Relaxed structures from a DFT study of an adatom of Si on free-standing monolayer 1T-HfS2

They can include metastable forms and reference structures, such as a clean host or a free molecule. Learned potentials proposed many of the starting structures, and made any amorphous part.

A slab (Hf36S72Si, charge -1, net moment 1 μB), relaxed in HSE06:
109
Lattice="21.8967 0 0 -10.9484 18.9631 0 0 0 19" pbc="T T F"
S 16.418 1.059 7.443
S 20.075 1.059 7.442
S 1.834 1.069 7.515
S 5.475 1.06 7.543
S 9.125 1.061 7.546
S 12.764 1.069 7.52
S 0.02 4.213 7.524
S 14.577 4.212 7.528
S 18.247 4.197 7.505
S -1.825 7.366 7.529
S 1.831 7.371 7.538
S 12.767 7.37 7.542
S 16.422 7.366 7.53
S -3.65 10.532 7.533
S 0.004 10.533 7.534
S 3.656 10.531 7.541
S 7.299 10.532 7.549
S 10.942 10.53 7.542
S 14.594 10.532 7.535
S -5.476 13.696 7.531
S -1.822 13.696 7.532
S 1.831 13.698 7.527
S 5.482 13.68 7.507
S 9.115 13.68 7.507
S 12.767 13.698 7.525
S 7.298 16.843 7.46
S -7.304 16.86 7.53
S -3.648 16.86 7.536
S 0.006 16.86 7.534
S 3.659 16.859 7.503
S 10.937 16.859 7.502
S 3.653 4.214 7.552
S 7.3 4.217 7.56
S 10.947 4.214 7.557
S 5.479 7.373 7.553
S 9.121 7.373 7.555
Hf -0.008 0.026 8.901
Hf 14.607 0.025 8.905
Hf 18.246 0.002 8.857
Hf -1.802 3.144 8.908
Hf 16.4 3.144 8.911
Hf 5.496 15.787 8.908
Hf 9.101 15.786 8.907
Hf 7.299 0.002 8.972
Hf 1.825 3.16 8.982
Hf 5.474 3.161 8.986
Hf 9.126 3.161 8.989
Hf 12.774 3.159 8.988
Hf -0.007 6.316 8.971
Hf 3.647 6.324 8.985
Hf 7.3 6.326 8.997
Hf 10.952 6.324 8.988
Hf 14.605 6.315 8.974
Hf 18.247 6.296 8.969
Hf -1.823 9.474 8.966
Hf 1.828 9.482 8.97
Hf 5.474 9.488 8.982
Hf 9.125 9.489 8.983
Hf 12.77 9.481 8.971
Hf 16.421 9.474 8.967
Hf -3.649 12.641 8.966
Hf 0.011 12.645 8.966
Hf 7.299 12.646 8.976
Hf 14.587 12.645 8.964
Hf 3.657 12.652 8.967
Hf 10.941 12.651 8.967
Hf -5.481 15.804 8.965
Hf -1.818 15.804 8.967
Hf 1.848 15.815 8.965
Hf 12.75 15.815 8.962
Hf -7.312 18.958 8.969
Hf 0.014 18.959 8.973
S -0.019 2.097 10.394
S 3.641 2.101 10.412
S 7.298 2.102 10.42
S 10.957 2.101 10.417
S 14.619 2.096 10.399
S 18.249 2.144 10.412
S -1.823 5.246 10.389
S 16.423 5.246 10.391
S 1.816 5.266 10.416
S 5.47 5.268 10.427
S 9.128 5.268 10.43
S 12.783 5.266 10.42
S -3.649 8.418 10.394
S -0.003 8.428 10.402
S 3.645 8.434 10.416
S 7.299 8.437 10.422
S 10.954 8.435 10.418
S 14.602 8.429 10.404
S -5.476 11.588 10.397
S -1.823 11.588 10.397
S 1.827 11.593 10.405
S 5.475 11.6 10.417
S 9.124 11.601 10.417
S 12.771 11.594 10.404
S -7.31 14.756 10.392
S -3.65 14.751 10.396
S 0.011 14.755 10.394
S 3.668 14.76 10.383
S 7.299 14.774 10.393
S 10.931 14.76 10.381
S -9.146 17.923 10.386
S -5.479 17.907 10.403
S -1.82 17.907 10.405
S 1.847 17.922 10.389
S 5.448 17.893 10.42
S 9.151 17.894 10.419
Si 7.302 18.943 11.558

A slab (Hf36S72Si, charge +2), relaxed in rev-vdW-DF2:
109
Lattice="21.7761 0 0 -10.888 18.8586 0 0 0 19" pbc="T T F"
S 1.901 1.098 7.373
S 19.875 1.098 7.375
S 10.888 16.664 7.37
S -7.272 16.772 7.547
S 7.271 16.772 7.548
S 5.511 1.094 7.563
S 9.086 1.073 7.647
S 12.691 1.073 7.649
S 16.266 1.094 7.565
S -0.001 4.175 7.55
S 3.702 4.225 7.563
S 18.074 4.225 7.566
S -1.832 7.332 7.597
S 1.831 7.332 7.595
S 5.471 7.331 7.645
S 16.305 7.331 7.648
S -3.645 10.468 7.617
S -0.001 10.475 7.599
S 3.644 10.468 7.615
S 7.274 10.454 7.644
S 14.502 10.454 7.646
S 9.08 13.54 7.56
S 12.696 13.539 7.56
S -5.453 13.606 7.594
S -1.816 13.621 7.598
S 1.816 13.621 7.598
S 5.453 13.607 7.593
S -3.622 16.779 7.595
S 0 16.782 7.617
S 3.622 16.78 7.596
S 7.291 4.209 7.661
S 10.889 4.204 7.691
S 14.486 4.209 7.664
S 9.086 7.326 7.689
S 12.691 7.326 7.691
S 10.889 10.44 7.658
Hf 0 -0.001 8.483
Hf 3.719 0.05 8.896
Hf 18.058 0.05 8.899
Hf 1.902 3.195 8.896
Hf 19.874 3.196 8.9
Hf 9.072 15.614 8.893
Hf 12.704 15.613 8.893
Hf 0 6.301 9.013
Hf -1.81 9.438 9.046
Hf 1.81 9.438 9.045
Hf -3.62 12.572 9.044
Hf 0 12.573 9.05
Hf 3.62 12.572 9.043
Hf -5.432 15.709 9.01
Hf -1.81 15.708 9.045
Hf 1.809 15.708 9.045
Hf 5.431 15.709 9.01
Hf 10.888 -0.002 9.089
Hf 9.089 3.149 9.136
Hf 12.687 3.149 9.137
Hf 5.495 3.173 9.087
Hf 16.281 3.172 9.09
Hf -3.642 6.321 9.073
Hf 3.642 6.321 9.07
Hf 7.271 6.296 9.134
Hf 14.505 6.296 9.137
Hf -5.443 9.43 9.089
Hf 5.443 9.43 9.086
Hf 9.071 9.413 9.132
Hf 12.705 9.413 9.134
Hf -7.235 12.544 9.069
Hf 7.235 12.544 9.067
Hf 10.888 12.513 9.084
Hf -3.593 18.852 9.071
Hf 3.593 18.852 9.073
Hf 10.888 6.286 9.164
S 0.001 1.955 10.297
S -9.194 17.88 10.296
S 9.195 17.879 10.296
S 3.581 2.068 10.415
S 18.195 2.067 10.418
S -1.801 5.175 10.444
S 1.802 5.174 10.442
S -7.308 14.711 10.439
S 7.308 14.711 10.439
S 10.888 14.723 10.412
S -5.506 17.831 10.441
S 5.506 17.83 10.443
S 7.238 2.079 10.543
S 14.537 2.078 10.545
S 5.419 5.23 10.542
S 16.356 5.23 10.545
S -3.612 8.38 10.524
S 0 8.356 10.486
S 3.612 8.38 10.521
S -5.438 11.542 10.522
S -1.815 11.525 10.498
S 1.815 11.525 10.497
S 5.438 11.542 10.52
S 9.069 11.551 10.539
S 12.707 11.551 10.54
S -3.653 14.681 10.485
S 0 14.668 10.498
S 3.652 14.68 10.485
S -1.826 17.797 10.523
S 1.825 17.796 10.524
S 10.887 2.076 10.573
S 9.063 5.234 10.594
S 12.711 5.234 10.596
S 7.242 8.392 10.569
S 10.887 8.394 10.593
S 14.534 8.392 10.572
Si 0.001 -0.001 11.63

A slab (Hf36S72Si, charge +1, net moment 1 μB), relaxed in rev-vdW-DF2:
109
Lattice="21.7761 0 0 -10.888 18.8586 0 0 0 19" pbc="T T F"
S 1.893 1.095 7.384
S 19.883 1.094 7.383
S 10.887 16.672 7.386
S 0 4.176 7.544
S -7.272 16.771 7.547
S 7.272 16.771 7.546
S 5.506 1.09 7.564
S 9.085 1.071 7.643
S 12.692 1.071 7.643
S 16.27 1.09 7.565
S 3.697 4.224 7.564
S 18.079 4.224 7.565
S -1.829 7.333 7.598
S 1.828 7.333 7.597
S 5.47 7.332 7.641
S 16.306 7.332 7.643
S -3.644 10.469 7.615
S 0 10.476 7.603
S 3.643 10.469 7.614
S 7.273 10.456 7.643
S 14.503 10.456 7.644
S 9.079 13.545 7.565
S 12.697 13.545 7.565
S -5.452 13.609 7.6
S -1.816 13.621 7.604
S 1.816 13.621 7.604
S 5.452 13.609 7.599
S -3.624 16.776 7.599
S 0 16.779 7.616
S 3.624 16.776 7.599
S 7.287 4.208 7.65
S 10.889 4.205 7.684
S 14.489 4.207 7.652
S 9.086 7.327 7.683
S 12.691 7.327 7.684
S 10.888 10.444 7.652
Hf 0 0 8.519
Hf 3.712 0.049 8.908
Hf 18.064 0.05 8.909
Hf 1.899 3.191 8.906
Hf 19.878 3.19 8.908
Hf 9.074 15.618 8.908
Hf 12.702 15.619 8.908
Hf 0 6.291 9.018
Hf 1.812 9.435 9.049
Hf -5.439 15.713 9.021
Hf 5.44 15.714 9.02
Hf 10.888 0 9.089
Hf 9.087 3.148 9.127
Hf 12.689 3.148 9.128
Hf 5.49 3.169 9.082
Hf 16.287 3.169 9.084
Hf -3.641 6.316 9.068
Hf 3.641 6.316 9.067
Hf 7.27 6.295 9.127
Hf 14.506 6.295 9.129
Hf -5.444 9.429 9.089
Hf -1.812 9.435 9.05
Hf 5.444 9.429 9.087
Hf 9.071 9.414 9.128
Hf 12.705 9.414 9.128
Hf -7.238 12.547 9.069
Hf 7.238 12.547 9.069
Hf 10.888 12.519 9.085
Hf -3.623 12.572 9.051
Hf 0 12.573 9.057
Hf 3.623 12.573 9.05
Hf -1.811 15.711 9.052
Hf 1.812 15.711 9.052
Hf -3.598 18.854 9.068
Hf 3.598 18.855 9.069
Hf 10.888 6.286 9.154
S 0 1.97 10.317
S -9.181 17.874 10.318
S 9.183 17.875 10.318
S 3.584 2.07 10.429
S 18.193 2.069 10.431
S -1.804 5.178 10.45
S 1.804 5.178 10.448
S 7.306 14.707 10.45
S 10.888 14.72 10.43
S 7.24 2.08 10.54
S 14.536 2.079 10.541
S 5.421 5.23 10.539
S 16.356 5.23 10.541
S -3.612 8.378 10.524
S 0 8.355 10.493
S 3.613 8.378 10.523
S -5.439 11.541 10.525
S -1.815 11.524 10.503
S 1.815 11.524 10.502
S 5.439 11.541 10.524
S 9.069 11.548 10.541
S 12.707 11.548 10.541
S -7.306 14.707 10.45
S -3.653 14.681 10.495
S 0 14.668 10.504
S 3.652 14.681 10.494
S -5.501 17.833 10.45
S -1.826 17.799 10.525
S 1.826 17.798 10.525
S 5.502 17.832 10.451
S 10.888 2.078 10.573
S 9.064 5.233 10.588
S 12.712 5.233 10.589
S 7.243 8.39 10.571
S 10.888 8.392 10.589
S 14.532 8.39 10.573
Si 0.001 0.002 11.617

A slab (Hf36S72Si), relaxed in rev-vdW-DF2:
109
Lattice="21.7761 0 0 -10.888 18.8586 0 0 0 19" pbc="T T F"
S 16.274 1.08 7.4
S 20.017 1.081 7.398
S 7.257 16.697 7.399
S 18.145 4.175 7.525
S 3.643 16.771 7.528
S 10.873 16.771 7.525
S 1.864 1.081 7.551
S 5.453 1.066 7.614
S 9.066 1.066 7.616
S 12.654 1.081 7.557
S 0.053 4.217 7.552
S 3.649 4.202 7.614
S 7.259 4.203 7.647
S 10.869 4.202 7.618
S 14.463 4.216 7.556
S -1.808 7.331 7.586
S 1.834 7.333 7.614
S 5.455 7.328 7.647
S 9.063 7.328 7.648
S 12.683 7.332 7.617
S 16.324 7.331 7.588
S -3.63 10.476 7.594
S 0.009 10.472 7.596
S 3.641 10.461 7.616
S 7.259 10.455 7.617
S 10.876 10.46 7.616
S 14.507 10.471 7.597
S -5.445 13.62 7.594
S -1.814 13.621 7.595
S 1.821 13.616 7.589
S 5.448 13.561 7.555
S 9.068 13.56 7.554
S 12.696 13.614 7.587
S -7.257 16.77 7.586
S -3.629 16.774 7.596
S -0.001 16.771 7.589
Hf 18.147 0 8.603
Hf 0.063 0.045 8.912
Hf 14.455 0.044 8.917
Hf -1.745 3.176 8.912
Hf 16.262 3.175 8.915
Hf 5.451 15.639 8.915
Hf 9.066 15.639 8.913
Hf 0.007 6.308 9.044
Hf 14.51 6.307 9.048
Hf 18.146 6.275 9.018
Hf -5.443 9.43 9.041
Hf -1.817 9.43 9.04
Hf -7.257 12.573 9.041
Hf -3.63 12.572 9.049
Hf -0.002 12.573 9.042
Hf 3.614 12.555 9.048
Hf 10.902 12.555 9.047
Hf -5.444 15.713 9.04
Hf -1.815 15.713 9.042
Hf 1.824 15.721 9.021
Hf 12.693 15.721 9.017
Hf -7.237 18.854 9.044
Hf -0.022 18.854 9.049
Hf 7.259 0.001 9.065
Hf 5.454 3.146 9.09
Hf 9.064 3.146 9.092
Hf 1.847 3.162 9.056
Hf 12.671 3.161 9.061
Hf 3.637 6.293 9.09
Hf 7.259 6.286 9.112
Hf 10.88 6.293 9.093
Hf 1.815 9.429 9.064
Hf 5.442 9.419 9.092
Hf 9.075 9.419 9.092
Hf 12.702 9.429 9.066
Hf 7.258 12.535 9.06
S 18.147 2.008 10.355
S -0.04 2.072 10.437
S 14.558 2.073 10.442
S -1.819 5.187 10.445
S 16.337 5.187 10.447
S 3.672 14.697 10.448
S 7.259 14.714 10.441
S 10.846 14.698 10.446
S -9.121 17.833 10.444
S 1.861 17.833 10.449
S 5.52 17.854 10.357
S 8.998 17.855 10.355
S 3.613 2.083 10.511
S 7.257 2.083 10.543
S 10.903 2.083 10.515
S 1.795 5.231 10.511
S 5.435 5.234 10.549
S 12.721 5.231 10.515
S -3.629 8.355 10.487
S -0.013 8.376 10.505
S 3.618 8.387 10.543
S 10.899 8.388 10.545
S 14.53 8.377 10.508
S -5.445 11.524 10.492
S -1.814 11.524 10.492
S 1.812 11.538 10.507
S 5.441 11.544 10.514
S 9.077 11.545 10.514
S 12.705 11.539 10.507
S -7.282 14.681 10.487
S -3.63 14.669 10.492
S 0.022 14.68 10.489
S -5.456 17.802 10.505
S -1.805 17.802 10.507
S 9.081 5.234 10.552
S 7.258 8.391 10.551
Si 18.148 0.002 11.602

A slab (Hf36S72Si, charge -1, net moment 1 μB), relaxed in rev-vdW-DF2:
109
Lattice="21.7761 0 0 -10.888 18.8586 0 0 0 19" pbc="T T F"
S 19.959 1.049 7.449
S 1.832 1.065 7.442
S 16.307 1.065 7.45
S 0.02 4.202 7.444
S 7.258 16.74 7.442
S 10.882 16.74 7.442
S 5.455 1.064 7.515
S 9.072 1.057 7.52
S 12.689 1.063 7.521
S 3.67 4.219 7.483
S 7.259 4.2 7.529
S 10.886 4.199 7.534
S 14.474 4.216 7.485
S 18.119 4.204 7.451
S -1.817 7.34 7.499
S 1.83 7.34 7.521
S 5.448 7.333 7.533
S 9.071 7.335 7.549
S 12.694 7.331 7.534
S 16.312 7.338 7.522
S -3.633 10.48 7.518
S -0.001 10.481 7.521
S 3.632 10.475 7.522
S 7.261 10.473 7.532
S 10.88 10.472 7.528
S 14.509 10.473 7.52
S -5.444 13.618 7.515
S -1.816 13.621 7.53
S 1.81 13.619 7.52
S 5.446 13.604 7.519
S 9.069 13.572 7.481
S 12.694 13.603 7.514
S -7.257 16.762 7.489
S -3.627 16.764 7.515
S -0.004 16.765 7.517
S 3.622 16.763 7.498
Hf -1.817 3.201 8.806
Hf 1.912 3.203 8.85
Hf 9.07 15.601 8.849
Hf -10.842 18.832 8.803
Hf 7.207 18.831 8.805
Hf 3.647 -0.001 8.943
Hf 16.23 3.202 8.859
Hf -9.064 15.7 8.942
Hf 5.428 15.701 8.948
Hf 14.494 -0.002 8.95
Hf 5.48 3.141 8.996
Hf 9.072 3.148 8.985
Hf 12.664 3.141 9.001
Hf -3.64 6.307 8.952
Hf 0.005 6.307 8.95
Hf 3.642 6.323 9
Hf 7.262 6.291 9.001
Hf 10.88 6.291 9.002
Hf 14.5 6.321 9.002
Hf -5.446 9.438 8.97
Hf -1.818 9.433 8.968
Hf 1.81 9.439 8.971
Hf 5.444 9.429 8.987
Hf 9.071 9.424 9
Hf 12.698 9.428 8.985
Hf 7.233 12.544 8.998
Hf 10.908 12.543 8.994
Hf -7.254 12.571 8.964
Hf -3.631 12.575 8.98
Hf -0.005 12.575 8.983
Hf 3.619 12.571 8.97
Hf -5.446 15.717 8.96
Hf -1.818 15.715 8.98
Hf 1.81 15.716 8.967
Hf -3.626 18.855 8.965
Hf -0.009 18.856 8.969
S -0.064 2.06 10.408
S 3.586 2.106 10.392
S 7.254 2.084 10.444
S 14.555 2.105 10.398
S 18.21 2.058 10.414
S -1.817 5.196 10.363
S 1.801 5.2 10.394
S 5.435 5.236 10.44
S 12.705 5.237 10.444
S 16.342 5.2 10.399
S -3.63 8.368 10.424
S -0.006 8.367 10.426
S 3.616 8.389 10.448
S -5.448 11.528 10.426
S -1.819 11.521 10.433
S 1.81 11.527 10.429
S 5.431 11.534 10.448
S 9.071 11.534 10.439
S 12.71 11.534 10.444
S -7.275 14.681 10.416
S -3.64 14.674 10.43
S 0.001 14.674 10.432
S 3.639 14.681 10.424
S 7.285 14.699 10.392
S 10.857 14.7 10.391
S -9.115 17.834 10.355
S -5.464 17.818 10.416
S -1.819 17.812 10.426
S 1.827 17.818 10.424
S 5.48 17.833 10.362
S 9.071 17.883 10.408
S 10.885 2.085 10.451
S 9.07 5.233 10.454
S 7.25 8.387 10.456
S 10.891 8.387 10.454
S 14.524 8.389 10.451
Si 19.962 1.047 11.558
